Calculated properties

PBEsol run on Ta(110) surface alloy with 25 at.% Co in the outermost layer (remark: the added element's arrangement is assumed) finished: d-band centre of top-layer Co with respect to EF = -1.00 eV, d-band centre of top-layer Ta with respect to EF = 1.01 eV
RPBE on rescaled r2SCAN geometries run on cubic Al3 Sc1 in No. 221, isolated [100] wire in vacuum, 0.46 nm in diameter,, longitudinal transport at 300 K, one 4-atom Al3Sc unit per period (remark: not checked against measurements) finished: ballistic Landauer conductance = 2.15 G₀, Sharvin conductance per unit area = 0.975 ×10¹⁵ S/m², per-area ballistic conductance ratio (G/A)/(G/A)_bulk = 1.70, ratio of electrical conductivity to that of the bulk for a common constant relaxation time = 0.716, percentage of ballistic conductance carried by majority-spin electrons = 49 %
RPBE//rev-vdW-DF2 run on reaction Ni(CH2CHCH2)(Cp)* → Ni(CH2CHCH)(Cp)* + H* on Ni(111) (remark: the barrier may be too low, as DFT didn't follow the whole path; the reactant is unbound in this method, so this means little) finished: forward barrier Ea,fwd, referenced to the adsorbed reactant = 0.40 eV
r2SCAN+rVV10//rev-vdW-DF2 run on the reaction cyclo[C(CH2CH3)(O)CHCCHCH]* → CH3CH2C(O)CHCCHCH* on Ir(211) (remark: not checked against measurements) finished: reaction energy at infinite separation of the adsorbed species = -1.08 eV